Calculations on the Hf_Si-C_Si associate in quartz (SiO2) (#154) (charge +1, C1 symmetry, local vibrational mode: the 2nd highest of 2) with RPBE at r2SCAN's lattice (remark: its lab check passed, but had no case like this) yield a harm. freq. of 1411 cm-1. Calculations on the point defect Zn_Ga in InGaZnO4 (#10) (with its cations ordered, net spin 2 μB at charge +1 and 1 μB at charge 0, in a metastable form at charge +1) with HSE06 (remark: from an extrapolated curve; such barriers missed their lab check, and real ones can be far lower) yield a classical electron capture barrier at charge +1 from the configuration coordinate diagram of 1.57 eV, a Marcus activation energy for electron capture by the defect in charge state +1 of 1.68 eV, a ΔEb for hole capture, q = 0 (classical, from potential energy curves along the configuration coordinate) of 0.15 eV and a Marcus hole-capture barrier, q = 0 of 0.17 eV.